Calculated properties

Within RPBE//r2SCAN+rVV10, the reaction H* + H* → H2(g) (recombinative desorption) at neighbouring atoms of two dimers in one row (Ge-H and Ge-H) on otherwise clean 2×1-reconstructed Ge(001) under an in-plane strain of −3.0% (2.41 nm² cell) (remark: not checked against measurements; a state with two lone dangling bonds may have a lower, spin-polarized form) is found to have a reaction energy with products at infinite separation of 0.12 eV and a reaction energy, final state = products on the surface before desorption of 0.36 eV.
Within CCSD(T)//PBE0-D3(BJ), the gas-phase reaction GaCl2(NMe2) → GaHCl2 + MeN=CH2 (remark: not checked against measurements) is found to have an enthalpy of activation, ΔH‡, at T = 298 K for one step of 184.9 kJ mol⁻¹.
Within a collision-limit estimate on PBE0-D3(BJ), the gas-phase reaction Pt(CO)3(PEt3) → Pt(CO)3 + PEt3 (remark: not checked against measurements) is found to have a log10(k∞,max/s⁻¹) at 200 °C of 4.5, a log10(k∞,max/s⁻¹) at 300 °C of 7.1 and a log10(k∞,max/s⁻¹) at 400 °C of 8.9.
gaseous Ge(SiH3)Cl3 was studied in PBE0-D3(BJ), where its Ge-Si bond distance, center to ligand equals 2.377 angstrom, its Ge-Cl bond distance, center to ligand equals 2.142 angstrom, its q_IAO of the central Ge equals 0.78 e and its QTAIM charge on the central Ge equals 1.11 e.
Within HSE06 on r2SCAN geometries, the O atom (of those within 4 Å) whose 1s level changes most at interstitial H (charge -1) in low-density non-crystalline InGaZnO4 (mass density 4.75 g/cm³) (remark: such values missed their lab check; a learned potential made the glass; some sites aren't minima in HSE06; some sites include a lasting rearrangement of the glass; most sites probably have a lower form) is found to have a 3-site mean of the magnitude of C_Q = eQV_zz/h for O-17 bound to 2 In and 2 Ga of 2.92 MHz, a size of the quadrupole coupling C_Q of ¹⁷O (mean over the 3 sites where it's bonded to 2 In, 1 Ga and 1 Zn) of 3.22 MHz, a 4-site mean of the magnitude of C_Q = eQV_zz/h for O-17 bound to 2 In and 1 Zn of 4.57 MHz and a size of the quadrupole coupling C_Q of ¹⁷O (mean over the 7 sites where it's bonded to 1 In, 1 Ga and 1 Zn) of 4.65 MHz.
gaseous InMe(iBu) (name: isobutyl(methyl)indium) was studied in ωB97M-V//ωB97X-D3(BJ), where its rms radius of the added electron's orbital at the anion equilibrium geometry equals 2.3 angstrom.
An F atom (in F5Mo; bonded to Mo, and to Ti of the surface; one of 4 alike) of the adsorbed product of the step MoF6 → MoF5* + F* on TiN(100) (clean surface) (coverage 0.86 per nm²) was studied in PBEsol ΔSCF on r2SCAN+rVV10 geometries (remark: not checked against measurements; the program warned about the relaxation's electronic state; may be in another magnetic state; the product may have lower forms), where its ΔEB(F 1s) relative to Mo-bonded F in MoF6 gas with the surface's pre-adsorption work function added equals -5.69 eV.
the gas-phase dissociative ionization e⁻ + SiH3Br → SiH2Br + H⁺ + 2 e⁻ was studied in PBE0-D3(BJ)//ωB97X-D3(BJ) (remark: not checked against measurements), where its minimum energy thermochemically required for the reaction at 0 K equals 17.29 eV.
Within DD-RSH-CAM, the Si_Be defect in α-beryllium oxide (remark: a further charge may be stable) is found to have a maximum stable charge state of 2 e and a lowest stable charge state of -4 e.
Within r2SCAN+rVV10, Zn on Ir(110) in pseudomorphic registry (1 monolayer) is found to have a work function (WF) of 4.26 eV, a shortest bond from the contact layer to a substrate Ir atom of 2.60 angstrom, a Bader charge per atom in the first layer of 0.39 e and an abs(ms) per atom in the topmost layer, Hirshfeld partitioning of 0.00 Bohr magnetons.
Within HSE06 ΔSCF on r2SCAN+rVV10 geometries, a surface Hf atom (bonded to 6 O, and to N of the adsorbate; 1.5 Å below the adsorbate-free surface's top heavy atom) beside the adsorbed product of the step O-H* + O-Hf(C5H5)(NMe2)2* → (O)2Hf(C5H5)(NMe2)* + HNMe2 (earlier: HfCp(NMe2)3 binds at O-H and loses NMe2 as HNMe2) on hydroxylated monoclinic HfO2(-111), with 2.3 terminal OH and 2.3 bridging OH per nm² (coverage 0.76 per nm²) (remark: its lab check passed, but had no case like this; its calibration, in a metal, may not carry over; the product may have lower forms; less sure for a transition metal in a compound) is found to have a Hf 4f7/2 binding energy (referenced to the vacuum level of the adsorbate-free surface, calibrated to one measured line) of 21.23 eV.
Within r2SCAN-D4//ωB97X-D3(BJ), the gas-phase dissociative electron attachment e⁻ + CFCl2I → CFCl2⁻ + I (remark: not checked against measurements) is found to have a minimum energy thermochemically required for the reaction at 0 K of -0.23 eV.